First-principles data

HSE06-D3(BJ)//r2SCAN+rVV10 gives the etch step (*O)3Si(OH) + HF(g) + MeOH(g) → (*O)3SiF + CH3OH(g) + H2O(g) (HF replacing OH, with MeOH as the proton's relay) on amorphous SiO2 (4.1 OH/nm²) (starting geometry around one Si atom: Si-O bonds of 1.59, 1.61, 1.64 and 1.65 Å, in a cell of 1.45 nm²) (remark: r2SCAN+rVV10 missed its lab check on barriers; a better way to the gas may need less; one patch of a glass that a learned potential made; one site of one small amorphous model; the surface is metastable, as it has a lower form) an overall activation barrier including product desorption (maximum energy increase from any state to a subsequent one) of 1.38 eV.